DFT results

r2SCAN+rVV10 gives layered hexagonal Al0.67Sc0.33N doped with 16.7 cat% In, held flat (stress-free, one quasi-random Al24Sc16In8N48 cell) an ECN(Al) of 4.3, a mean bond length around Al of 1.979 Å, an ECN(Sc) of 4.8, a mean bond length around Sc of 2.128 Å, an ECN(In) of 4.8 and a mean bond length around In of 2.185 Å.
r2SCAN+rVV10 gives antipolar orthorhombic (Pbca) ZrO2 with Al on 3.12% of the cation sites and Ta on 3.12% of the cation sites (stress-free, one quasi-random Zr30AlTaO64 cell) an ECN(Al) of 5.4, a mean bond length around Al of 1.976 Å, an ECN(Zr) of 6.8, a mean bond length around Zr of 2.147 Å, an ECN(Ta) of 6.7 and a mean bond length around Ta of 2.048 Å.